Calculated properties

Within r2SCAN+rVV10, a surface O atom (bonded to Hf, and to Al of the adsorbate; 0.1 Å above the adsorbate-free surface's top heavy atom) beside the adsorbed product of the step O-H* + O-AlMe(OiPr)* → (O)2Al(OiPr)* + CH4 (earlier: AlMe2(OiPr) monomer binds at O-H and loses Me as CH4) on surface-hydroxylated m-HfO2(-111) (2.3 OH_t and 2.3 OH_br per nm²) (coverage 0.76 × 10¹⁴ cm⁻²) (remark: the product may have lower forms) is found to have a bond length O-Hf of 2.01 Å and a bond length O-Al (to the adsorbate) of 1.69 Å.